DFT results

Q: What does PBEsol+DMFT give for Ti3Co5 (Cmmm) (+1% uniaxial strain along [001])?
A: The largest lasting moment of a d shell in the paramagnet is 0.350 μB, the largest instantaneous moment of a d shell is 1.615 μB and the mass enhancement of the quasiparticles is 1.526.

Task: estimate the PBEsol+DMFT result for CoFeSc (#74).
Answer: largest lasting moment of a d shell in the paramagnet 1.331 μB, largest instantaneous moment of a d shell 2.147 μB and mass enhancement of the quasiparticles 2.448

Task: estimate the PBEsol+DMFT result for Al$_3$CuCo$_3$ (#160) (-1.5% strain applied along the [0001] axis).
Answer: largest lasting moment of a d shell in the paramagnet 1.016 μB, largest instantaneous moment of a d shell 1.664 μB and mass enhancement of the quasiparticles 2.242

Task: estimate the PBEsol+DMFT result for NiCoFe$_5$ (#160) (+4.5% (10$\bar{1}$0) biaxial strain) (remark: doubtful: the cells may differ in a second way, such as a distortion that only some of them made, so their differences needn't come from the stated change).
Answer: largest lasting moment of a d shell in the paramagnet 1.549 μB

Task: estimate the PBEsol+DMFT result for AsNi$_2$GaO$_6$ (#146).
Answer: largest lasting moment of a d shell in the paramagnet 1.876 μB and largest instantaneous moment of a d shell 1.912 μB

Task: estimate the PBEsol+DMFT result for Mo$_2$VTiO$_6$ (#146).
Answer: largest lasting moment of a d shell in the paramagnet 1.525 μB and largest instantaneous moment of a d shell 2.124 μB

Task: estimate the PBEsol+DMFT result for PtCoMnHf (#47) (-1% (001) biaxial strain).
Answer: largest lasting moment of a d shell in the paramagnet 3.189 μB and largest instantaneous moment of a d shell 3.414 μB

Task: estimate the PBEsol+DMFT result for Co5Al (P-62m) (+2% biaxial strain in the (0001) plane, other dimensions held).
Answer: largest lasting moment of a d shell in the paramagnet 0.665 μB, largest instantaneous moment of a d shell 1.560 μB and mass enhancement of the quasiparticles 2.063